DFT results

At the ωB97M-V//ωB97X-D3(BJ) level, gaseous CrO(OiPr)2 (name: diisopropoxooxochromium) (remark: not checked against measurements) shows an adiabatic electron affinity (EA_a) of 1.80 eV.
At the LAK on r2SCAN geometries level, a Ga atom (with a share of the trapped electrons; neighbours O at 1.88, 1.88 and 1.94 Å; nearest metal In at 2.67 Å; 1.5 Å from the defect) at an O vacancy (charge 0; the missing O was bonded to 1 In and 2 Ga; nearest metals Ga at 1.5 Å, In at 1.6 Å, Ga at 2.6 Å, Ga at 3.3 Å and In at 3.4 Å) in amorphous In-Ga oxide (In:Ga = 1:1) (remark: such values missed their lab check; a learned potential made the glass; the sign means little, as η is near 1) shows a nuclear quadrupole coupling constant C_Q of ⁷¹Ga of -14.2 MHz and a quadrupole asymmetry parameter η of 0.87.
At the optB86b-vdW level, the AbC AcB antiparallel stacking of bilayer CdI2-type CaCl2 (sites lettered from the bottom, anions in capitals) (remark: not checked against measurements) shows a d_int (distance between the layers' facing atomic planes) of 2.922 Å, an electrostatic potential step Δφ across the slab (vacuum above minus below) of -68.6 mV, a rigid-layer shear (C) mode frequency of 22.6 1/cm, a rigid-layer compressional mode frequency of 39.5 1/cm and a difference in mean electrostatic potential at the atomic sites (upper layer minus lower) of -64.8 mV.
According to r2SCAN, ordered Bi-for-As substitution (1 per 8 As sites) in GaAs (gallium arsenide) (#216) (neutral Ga8As7Bi cell of symmetry F-43m, in tension along [111], other stresses relaxed) has a stored elastic energy at 15% elongation of 160.9 meV atom⁻¹, a stored elastic energy at 16.2% elongation of 181.4 meV atom⁻¹ and a stored elastic energy at 17.5% elongation of 200.9 meV atom⁻¹.
At the r2SCAN-D4//ωB97X-D3(BJ) level, the encounter complex in the gas-phase protolytic reaction of IrF6 with PH3 yielding Ir(PH2)F5 and HF (quartet) (remark: not checked against measurements; strong spin-orbit coupling is left out) shows a 298 K enthalpy referenced to the isolated reactants of -18.0 kJ mol⁻¹.
According to r2SCAN+rVV10, a C atom (in C4H10Al; bonded to 3 H and C; one of 2 alike) of reacted AlEt3 (split into C4H10Al (on Ge) and C2H5 (on Ge)) on bare Ge(100) slab with p(2×2) dimer buckling (coverage 0.78 per nm²) (remark: other products may be lower) has a r(C-H) of 1.09 Å, a d_C-C of 1.53 Å and a perpendicular height above the outermost heavy atom of the adsorbate-free substrate of 1.8 Å.
At the r2SCAN ΔSCF on HSE06 geometries level, an O atom (bonded to 3 Hf at 1.97 to 2.26 Å; 5.0 Å from the defect's centre; 2.0 Å into the monoclinic HfO2 from the interface) at a regular Si atom (as a self-trapping site) (charge -2; 1.4 Å into the amorphous SiO2 from the interface) in a stack of monoclinic HfO2(001) on amorphous SiO2 (remark: atoms' shifts narrowly missed their lab check; one small model of the interface; atoms move off their sites) shows an O 1s core-level shift (CLS) referenced to the same atom in the defect-free cell of -1.74 eV.
At the B2GP-PLYP-D3(BJ)//ωB97X-D3(BJ) level, the polar dissociation of an isolated SeCl(NiPr2) molecule to Se(NiPr2)⁺ and Cl⁻ by electron impact (remark: not checked against measurements) shows a thermodynamic threshold energy at 0 K of 6.13 eV.
At the r2SCAN level, Li at the bcc Mo Σ9 (114)[1-10] symmetric tilt GB (substituting for Mo 3.4 Å from the boundary plane, one solute atom per 0.84 nm²) (remark: this method missed its lab check) shows a segregation energy from substitutional solution in bulk molybdenum (negative when the solute is bound) of 0.24 eV.
According to HSE06, the Mg_Hf–H_i complex in ordered Hf0.5Zr0.5O2 (#7) (net spin 1 μB at charge 0 and 0 μB at charge -1, in a metastable form at charge -1) (remark: one charge is never the lowest (negative U); the host also self-traps holes; from an extrapolated curve; such barriers missed their lab check, and real ones can be far lower) has a ΔE_b for hole capture, q = -1 (classical, from potential energy curves along the configuration coordinate) of 0.02 eV and a Marcus barrier for valence-band hole capture by the -1 charge state of 0.02 eV.
At the LDA on r2SCAN+rVV10 geometries level, the 180° domain wall on (010) in polar orthorhombic (Pca21) HfO2 (with the tetragonal pattern reversed and the polar layers in register, which is locally Pbca, strained across the polar axis by 0% along a and -3% along b) (remark: not checked against measurements) shows a domain-wall energy of -78.3 mJ/m² and an areal energy barrier for the whole domain wall to move by one step, oxygen not leaving its cation tetrahedron of 618.5 mJ/m².
According to r2SCAN, the F_N–Li_Ga complex in wurtzite gallium nitride (charge 0) has a mean Bader charge per atom for 2 N atoms lying 4.0 Å from the defect center of -1.61 e.
At the PBEsol ΔSCF on r2SCAN geometries level, the O_C–Ti_Si complex in 4H-silicon carbide (4H polytype, charge 0, on the C site with 4 Si at 1.88 to 1.90 Å and the Si site with 4 C at 1.88 to 1.89 Å, atom: C with 3 Si at 1.86 to 1.88 Å and 1 Ti at 2.00 Å, 2.0 Å from the defect) (remark: such values missed their lab check; the ground state's spin is unsure) shows a ΔE_B(C 1s) relative to the same site in the perfect lattice of -0.43 eV and a C 1s XPS chemical shift vs. the mean of all carbon sites in the defect-free crystal of -0.45 eV.
According to PBEsol on r2SCAN+rVV10 geometries, a shorted FeCAP made of (111)-oriented Pca21 Hf0.5Zr0.5O2 and Ru(0001) electrodes (6 cation planes thick, ordered alloy, hcp Ru strained to fit the film, abrupt single-domain model, polarization counted from cubic fluorite, with Mo in place of the metal of the electrode's first plane at its top interface, polarized toward the top interface) (remark: the same calculation in HSE06 missed its lab check) has an electron Schottky barrier height with polarization pointing away from the interface of 1.51 eV, an electron SBH at the interface on the head side of the polarization vector of 1.10 eV, a hole barrier height for polarization directed away from the interface of 2.51 eV and a p-type Schottky barrier with polarisation pointing towards the interface of 2.92 eV.
At the rev-vdW-DF2 level, NO adsorbed on Si/Ti-terminated Ti5Si3(0001) (remark: the program warned about an electronic state) shows a ΔZPVE on adsorption of 0.05 eV, a ΔWF on adsorption, 1.44 nm² per adsorbate of 0.10 eV and a highest harmonic wavenumber of the adsorbate of 1066 1/cm.
According to harmonic transition-state theory on r2SCAN+rVV10//rev-vdW-DF2, the reaction Rh(CF3C(O)CC(CF3)O)(CO)2* → Rh(CO)2* + CF3C(O)CC(CF3)O* on Rh(211) (remark: the same calculation in rev-vdW-DF2 missed its lab check on barriers; the barrier may be too low, as DFT didn't follow the whole path; the slab's lower magnetic state isn't used) has a log10 of the forward rate constant in s⁻¹ at 200 °C of 5.8, a log10 of the forward rate constant in s⁻¹ at 300 °C of 7.1, a log10 of the forward rate constant in s⁻¹ at 400 °C of 8.0 and a log10 of the reverse rate constant in s⁻¹ at 300 °C, per site at unit coverages of 5.2.